Nb3Sb4Te3 in Im-3m
functional: r²SCAN
formation energy: -0.32 eV/atom

Rb2NaLi4SbTe2 in I4/mmm
functional: HSE06+D3
formation energy: -1.04 eV/atom

CsTi2W5Bi in P4/nmm
functional: r2SCAN+rVV10
formation energy: -0.10 eV/atom

CaBe2N2 in I4/mcm, no spin
functional: r²SCAN
formation energy: -1.25 eV/atom

TaAu2 in I4/mmm
functional: r²SCAN
formation energy: -0.09 eV/atom

CaFe4Si2 in P42/mnm, no spin
functional: r²SCAN
formation energy: 0.12 eV/atom

MgGa2SnN4 in Pc
functional: HSE06
formation energy: -0.45 eV/atom

Ga2Mo3O12 (gallium molybdate) in Pbcn
functional: HSE06
formation energy: -1.94 eV/atom

AuSnO4 in Cmmm
functional: r²SCAN
formation energy: -0.80 eV/atom

IrPd2Sb2Te in Pnma
functional: r²SCAN
formation energy: -0.34 eV/atom

SnGe3O8 in Immm
functional: r²SCAN
formation energy: -1.79 eV/atom

Cr4Sb2O9 in C2/c
functional: r2SCAN+U
formation energy: -2.06 eV/atom